r2SCAN+rVV10 predicts that Na2ZrSe3 in C2/m has a magnetic moment per atom of 0.00 Bohr magnetons per atom. HSE06 hybrid DFT predicts that Y3InO6 in Ia-3 has an average volume per atom of 14.4 Å³ per atom. r2SCAN meta-GGA gives the (131) surface plane of Ti4Ta2C5 in C2/m an adsorption energy of intact H2O (r²SCAN) of -0.79 eV. a learned potential (on structures that it relaxed and DFT didn't) gives beta-AlF3 (ion: Cl, by: interstitial, charge: 0, directions: 1) an activation energy for interstitial chlorine migration along the most favourable pathway in a charge-neutral cell (machine-learning interatomic potential) of 0.68 eV. r2SCAN meta-GGA predicts that Ti5TaC3 in C2/m has a bulk modulus K of 153 GPa. r2SCAN meta-GGA gives AgPt2Se3 in P-3m1 a magnetic moment per atom of 0.00 Bohr magnetons per atom. r2SCAN meta-GGA predicts that Ti15ReSi16 in Cm has a magnetic moment per atom of 0.00 Bohr magnetons per atom. the study of a defect (r2SCAN, along one configuration coordinate) predicts that Cr replacing Nb in monoclinic Nb12WO33 has a FWHM of the defect emission band at 300 K of 0.69 eV and a Huang-Rhys factor of the defect of 15.2. r2SCAN+rVV10 predicts that Ba6Zn2Ga in Fmmm has a bulk modulus K of 16 GPa. HSE06 hybrid DFT predicts that Gd12Ta3SbO28 in C2/m has a calculated band gap including spin-orbit coupling of 5.06 eV. r2SCANh predicts that Ba2Ge2Se5 in Pnma has a calculated smallest direct band-gap energy Eg,dir of 2.29 eV, a density of 4.95 g/cm^3 and a decomposition energy ΔEd (compound minus competing phases) of -3 meV per atom. In experiments on Ba2Ge2Se5 (orthorhombic), the density is 5.113 g/cm³ (calculated from X-ray cell). r2SCAN meta-GGA predicts that indium dissolved at low concentration in AlB2-type TaB2 has a dilute heat of solution of In of 4.04 eV, an enthalpy of dissolution per In atom at saturation of 4.04 eV and an In solute misfit volume ΔV of 4.7 Å^3. the study of doping limits (r2SCAN+rVV10, against HSE06's band edges) predicts that Ba4Ga4SnSe12 in P-421c has an n-type dopability limit below the conduction-band minimum (CBM) of 0.993 eV. r2SCAN meta-GGA gives LaCu3Si2 in P6/mmm a calculated energy band gap of 0.00 eV. PBE0 predicts that orthorhombic perovskite GdGaO3 has a magnetic moment per atom of 0.00 Bohr magnetons per atom. r2SCAN+rVV10 gives SrNiIn4 in Cmcm an average volume per atom of 23.1 Å³ per atom. r2SCAN+rVV10 gives Sb3AsTe6 in Pmc21 an average volume per atom of 32.8 Å³ per atom. r2SCAN meta-GGA predicts that the (11-2) surface of Er2Cr2C3 in C2/m has a surface energy per unit area of 1.91 J/m². HSE06 hybrid DFT predicts that cubic double perovskite Ba2YBiO6 has a calculated energy band gap of 3.84 eV. r2SCAN+rVV10 predicts that the (010) surface plane of NaZnPO4 in P21/c has a surface energy per unit area of 0.62 J/m². HSE06 hybrid DFT gives Ag2GeTe2S in Cmc21 a calculated energy band gap of 0.63 eV. r2SCAN meta-GGA predicts that NiCr2Se4 in Fd-3m has an average volume per atom of 19.7 Å³ per atom. r2SCAN meta-GGA gives CaCuSi3 in Cmmm a formation energy of -0.28 eV atom⁻¹. RPBE predicts that the (100) surface of L12 Cu3Ag in Pm-3m has a surface energy per unit area of 0.99 J/m². r2SCAN+rVV10 gives the (01-18) surface plane of InTe in R3m (remark: may be polar) a surface energy per unit area of 0.44 J/m². r2SCAN meta-GGA predicts that the (001) surface plane of Rb8KNa15Sb8Se32 in I-4 has a surface energy per unit area of 0.29 J/m². r2SCAN meta-GGA predicts that ThMn2Si2 in I4/mmm has a density of 7.49 g/cm^3, a decomposition energy ΔEd (compound minus competing phases) of -104 meV per atom, a cohesive energy per atom of 4.98 eV atom⁻¹ and an electronic DOS g(EF) of 0.36 per eV per atom. r2SCAN meta-GGA predicts that Li2SrMg10 in Fmmm has a density of 1.81 g/cm^3, a decomposition energy ΔEd (compound minus competing phases) of 22 meV per atom, a cohesive energy per atom of 1.74 eV atom⁻¹ and an electronic DOS g(EF) of 0.57 per eV per atom. the study of a defect in DD-RSH-CAM (with r2SCAN's lattice and size correction) predicts that Sn on As's site in AsIO5 in Cc has a donor level below the CBM (DD-RSH-CAM) of 3.94 eV, a DD-RSH-CAM acceptor ionisation energy of the defect, measured from the valence band edge of 1.50 eV and a DD-RSH-CAM energy separation between the deepest defect level and the nearer of the VBM and CBM of 1.50 eV. HSEsol gives Rb16K7BaRh8Cl48 in Cm a calculated energy band gap of 1.88 eV. the study of a molecule's splitting in DFT (r2SCAN, on a path from the gas that only a learned potential relaxed) predicts that the (10-110) surface plane of Hf5N4 in R-3m (remark: on (1 0 −1 10)) has a r2SCAN activation energy for H2O dissociation from the gas phase of 0.00 eV. r2SCAN meta-GGA gives the (31-3) surface plane of Zr2RhGe2 in C2/m a surface energy per unit area of 1.65 J/m².